Calculated properties

At the r²SCAN level, MgRu4Ga3 (space group R-3m) (on the lattice of MgCo4Ga3) shows a density of states within about 0.2 eV of the Fermi level of 0.781 states/eV per atom. According to HSE06, Al4Pd5Mg (space group P4/mmm, #123) (-3% (100) biaxial strain, out-of-plane dimension fixed) has a density of states within about 0.2 eV of the Fermi level of 0.253 states/eV per atom. According to r²SCAN, Mo3W2Nb3 (space group Immm, #71) (+2% (001) biaxial strain, out-of-plane dimension fixed) has a density of states within about 0.2 eV of the Fermi level of 0.468 states/eV per atom and a mean in-plane stress, positive in tension of 10.12 GPa. At the HSE06 level, CoTaZrSi2 (space group I-4m2, #119) shows a density of states within about 0.2 eV of the Fermi level of 0.306 states/eV per atom, a spin polarisation near the Fermi level of 11.68 % and a largest spin moment on one atom of 1.860 μB. According to LDA+U, ZrP (space group P63/mmc) (on the lattice of NpP) has a density of states within about 0.2 eV of the Fermi level of 0.570 states/eV per atom and a mean Fermi velocity of 4.223 10⁵ m/s. At the r²SCAN level, Ni4Cu3 (space group I4/mmm) (-1.5% biaxial strain in the (001) plane) shows a density of states within about 0.2 eV of the Fermi level of 0.909 states/eV per atom, a spin polarisation near the Fermi level of -63.47 %, a largest spin moment on one atom of 0.631 μB, an energy relative to the unstrained cell of 3.153 meV/atom and a mean in-plane stress, positive in tension of -3.403 GPa. At the r2SCAN+D3(BJ)-ATM level, YPdAl5 (space group P4/mmm) (-0.5% uniaxial strain along [100]) shows a density of states within about 0.2 eV of the Fermi level of 0.284 states/eV per atom, an energy relative to the unstrained cell of 0.270 meV/atom and a uniaxial stress, positive in tension of -0.984 GPa. According to LDA, VSiCSn (space group Pmm2) has a density of states within about 0.2 eV of the Fermi level of 0.864 states/eV per atom, a spin polarisation near the Fermi level of 51.87 % and a largest spin moment on one atom of 2.158 μB.